DFT results

HSE06 predicts that MgGeTeO6 [P-31c] has an electronic permittivity of 3.37, a refractive index of 1.84, a birefringence of 0.185, a reflectance below the gap of 0.087 and an electronic polarisability of 10.3 Å³ per formula unit.

r2SCAN predicts that y-Y₂Si₂O₇ (remark: without LO-TO splitting) has a highest zone-center phonon frequency of 1051 cm-1.

r2SCAN gives BaGeTeO₆ [P312, No. 149] (evaluated at temperature T = 300 K) a median free path (heat carriers) of 27 nm, a median speed (heat carriers) of 2.8 km/s and a median lifetime (heat carriers) of 11 ps.

r2SCAN predicts that Lu₂TiO₅ (lutetium titanium oxide) [Pnma, No. 62] has a rms displacement at 298 K (Lu, a) of 0.066 Å, a rms displacement at 298 K (Lu, b) of 0.060 Å, a rms displacement at 298 K (Lu, c) of 0.063 Å, a rms displacement at 298 K (Ti, a) of 0.057 Å, a rms displacement at 298 K (Ti, b) of 0.058 Å and a rms displacement at 298 K (Ti, c) of 0.059 Å.

r2SCAN+U gives KMnF₄ (potassium manganese fluoride) [P2₁/c, No. 14] (evaluated at temperature T = 300 K) a frequency below which heat is carried (50%) of 61 cm-1 and a frequency below which heat is carried (90%) of 521 cm-1.

r2SCAN predicts that InS [I4/mmm] (remark: has imaginary modes) has a most imaginary phonon frequency of -49 cm-1 and a highest phonon frequency of 316 cm-1.

r2SCAN+SOC gives Ba₇Bi₄O (barium bismuth oxide) [C2/m, No. 12] (remark: The undoped crystal's own electrons and holes change the coefficient by 10 μV/K or more up to 10¹⁸ per cm³ at 600 K and up to 10¹⁹ at 900 K, and the second set's often at heavier doping and lower temperature too. Those values, of which some even have their sign reversed, hang on the gap, and on giving electrons and holes the same relaxation time. r2SCAN usually makes a gap too narrow. HSE06 gives these bands a gap of 1.09 eV) a undoped Seebeck coefficient with scattering by density of states (600 K) of -663 μV/K and a undoped Seebeck coefficient with scattering by density of states (900 K) of -474 μV/K.

r2SCAN gives CaMg₂MnSe₄ (calcium magnesium manganese selenide) [I4/mmm, No. 139] a vibrational free energy (50 K) of 27 meV/atom, a vibrational free energy (100 K) of 22 meV/atom, a vibrational free energy (200 K) of 1 meV/atom, a vibrational free energy (298 K) of -31 meV/atom, a vibrational free energy (600 K) of -174 meV/atom and a vibrational free energy (1000 K) of -423 meV/atom.